Within EAM (force field), Ta4Mo3 (C2/m) is found to have a shear modulus (Hill average) of 86.10 GPa, a Young's modulus (Hill average) of 228.0 GPa, a Poisson's ratio (Hill average) of 0.324, a longitudinal speed of sound in a polycrystal of 4.826 km/s, a transverse speed of sound in a polycrystal of 2.463 km/s and an elastic Debye temperature of 320.1 K. Sn2Ge6S4Te3Se (Cm, monoclinic) was studied in PET-OMat-S (machine-learned potential), where its shear modulus (Hill average) equals 17.76 GPa, its Young's modulus (Hill average) equals 45.15 GPa, its highest zone-centre vibration of the computed cell equals 249.3 cm⁻¹, its energy of mixing from SnGe3S2Se2 and SnGe3S2Te2 in the R3m structure equals 0.896 meV/atom, its Poisson's ratio (Hill average) equals 0.271 and its longitudinal speed of sound in a polycrystal equals 3.310 km/s. Within PET-OMAD-S (machine-learned potential), TaTi3Si4 (Cmc2_1, orthorhombic) is found to have a shear modulus (Hill average) of 100.8 GPa, a Young's modulus (Hill average) of 249.3 GPa, a highest zone-centre vibration of the computed cell of 468.4 cm⁻¹, an energy of mixing from TiSi and TaSi in the Pnma structure of -15.00 meV/atom, a Poisson's ratio (Hill average) of 0.236 and a longitudinal speed of sound in a polycrystal of 6.860 km/s. SrGaBi (Pnma) was studied in MACE-MPA-0 (machine-learned potential), where its shear modulus (Hill average) equals 15.04 GPa, its Young's modulus (Hill average) equals 39.04 GPa, its Poisson's ratio (Hill average) equals 0.298, its longitudinal speed of sound in a polycrystal equals 2.892 km/s, its transverse speed of sound in a polycrystal equals 1.552 km/s and its elastic Debye temperature equals 161.7 K.